Simulation summary

Rh6IrPt (P4/nmm) (2 + 2 superlattice) was studied in PET-MAD-S 1.6 (machine-learned potential), where its formation energy equals 0.0 eV/atom.

SnCdPb2Se2S2 (Pm) ((1,1) superlattice) was studied in r2SCAN, where its V/N equals 26 Å3/atom.

Within rVV10, Bi4Se2S (R-3m) is found to have a N(E) within ~0.4 eV of EF of 0.182 states/eV per atom.

Within r2SCAN, LiCo2Si (Fm-3m) is found to have a N(E) within ~0.4 eV of EF of 0.538 states/eV per atom, an arithmetic mean of the Voigt and Reuss shear moduli of 135.8 GPa, a Young's modulus (Voigt–Reuss–Hill average) of 329.7 GPa, an elastic constant C11 of 354.8 GPa, an elastic constant C12 of 111.0 GPa and an elastic constant C44 of 145.9 GPa.